transition-state theory on optB88-vdW//r2SCAN+rVV10 (no better than guessing on published processes) run on clean molybdenum (110) versus OH-terminated amorphous SiO2 (4.1 OH/nm²), initial uptake of MoO2Cl2 after the inhibitor butyl(dimethylamino)dimethylsilane (100 Pa; a full layer wherever it stays), precursor at 10 Pa (remark: r2SCAN+rVV10 missed its lab check on sticking probabilities; first steps on ideal surfaces, not a film's selectivity; one patch of a glass that a learned potential made; the slab has a lower form; this approach missed its lab check on selectivity; uptake on Mo(110) is rough; uptake on SiO2 may be too high) finished: log10[uptake rate on Mo(110) / uptake rate on SiO2] at 250 °C = 7.7, log10[uptake rate on Mo(110) / uptake rate on SiO2] at 400 °C = 7.0